Calculations on HfBa2O4 (I4/mmm) (treated as non-magnetic) with r2SCAN+rVV10 yield a heat of formation of -3.49 eV per atom.

With r2SCAN+rVV10, we obtain for La7Ta3W4O30 (P-1) a heat of formation of -3.29 eV per atom.

Calculations on half-Heusler SnGaLi (F-43m) with r2SCAN+rVV10 yield a heat of formation of -0.31 eV per atom.

With r2SCAN+rVV10, we obtain for Li2Pb2S3 (R-3m) a heat of formation of -1.01 eV per atom.

Calculations on Y15Ag16GaSe32 (P1) with revTPSS yield a heat of formation of -1.18 eV per atom.

Calculations on BiPd2Te2 (P63/mmc) with r2SCAN+rVV10 yield a heat of formation of -0.34 eV per atom.

With r2SCAN+rVV10, we obtain for Sn4Hf5 (P63/mcm) a heat of formation of -0.48 eV per atom.

Calculations on Ca16Zr15SnO48 (P-1) with r2SCAN0 yield a heat of formation of -3.58 eV per atom.

With r2SCAN+U, we obtain for Ba16Sc7TiMo8O48 (Fmm2) a heat of formation of -3.10 eV per atom.

With r2SCAN, we obtain for MoZr2N2 (P4/nmm) a heat of formation of -1.56 eV per atom.

Calculations on SnCuHo3S7 (P63) with HSE06 yield a heat of formation of -1.59 eV per atom.

Calculations on Zr6Ta6Be (Fd-3m) (no spin) with r2SCAN yield a heat of formation of 0.06 eV per atom.